Calculated properties

[DFT-LDA] open-framework elemental silicon (Si24) [No. 63], +1% biaxial strain in the (010) plane: E_strain = 2.260 meV atom⁻¹, ⟨σ∥⟩ (tension positive) = 1.690 GPa
[PET-OMAD-S (machine-learned potential)] Pd2P [Fm-3m]: polycrystalline longitudinal elastic wave velocity vl = 5.083 km s⁻¹, aggregate shear-wave velocity VS = 2.047 km s⁻¹, θD from elastic constants = 279.9 K
[PET-OMat-S (machine-learned potential)] Mg₂SeTe [No. 160], -3.6% biaxial strain in the (0001) plane: E_strain = 17.57 meV atom⁻¹, ⟨σ∥⟩ (tension positive) = -2.663 GPa
[DFT (PBEsol)] B4PAsSb2 [Pmm2]: V/N = 15.1 Å³ per atom
[MACE-MPA-0 (machine-learned potential)] Ta2NbW3 [Cmmm] (remark: without LO-TO splitting): maximum zone-center phonon frequency (no LO-TO splitting) = 204 cm-1
[HISS] Hg₂Ag₂LaMg [No. 164]: average DOS within approximately ±0.2 eV of the Fermi level = 0.509 states/eV per atom, elastic stiffness coefficient c11 = 103.2 GPa, elastic stiffness coefficient c12 = 59.73 GPa, elastic stiffness coefficient c13 = 43.94 GPa, elastic stiffness coefficient c33 = 74.39 GPa, elastic stiffness coefficient c44 = 0.51 GPa
[MACE-MPA-0 (machine-learned potential)] Cu10AgAu [C2/m]: GH = 43.73 GPa, VRH Young's modulus = 117.7 GPa, frequency of the highest optical mode at Γ in the computed cell = 224.0 cm-1, ΔH_mix relative to Cu₅Au (Cmmm) and Cu₅Ag (Cmmm) = -0.795 meV atom⁻¹, Poisson's ratio (Voigt–Reuss–Hill average) = 0.345, polycrystalline longitudinal elastic wave velocity vl = 4.313 km s⁻¹
[DFT (r2SCAN)] Mo₂ZrHfGe₂ [No. 107]: average DOS within approximately ±0.2 eV of the Fermi level = 0.492 states/eV per atom
[r²SCAN+D3(BJ)-ATM] Cd₂GeSiN₄ [No. 82] (remark: without LO-TO splitting): maximum zone-center phonon frequency (no LO-TO splitting) = 865 cm-1
[WC] B₃PAsSb [No. 44], at 9 GPa: V/N = 13.4 Å³ per atom
[r²SCAN+D3(BJ)] Ba3MgO4 [Cmmm]: hole conductivity effective mass (directional harmonic mean) = 0.855 mₑ
[r²SCAN+SOC] CaMgS₂ [No. 166]: V/N = 20.3 Å³ per atom
[DFT (r2SCAN)] Al₂GaBN₄ [No. 121], -2% biaxial strain in the (001) plane: E_strain = 9.594 meV atom⁻¹, ⟨σ∥⟩ (tension positive) = -8.205 GPa
[DFT-LDA] Cd₃SSeTe [No. 44]: hole conductivity effective mass (directional harmonic mean) = 0.131 mₑ
[hybrid DFT (HSE06)] Al₃InP₂As₂ [No. 38], +3.6% uniaxial strain along [100]: calculated direct gap Eg,dir = 2.016 eV
[hybrid DFT (HSE06)] PtPdTe₂ [No. 12]: calculated VBM–CBM gap = 0.00 eV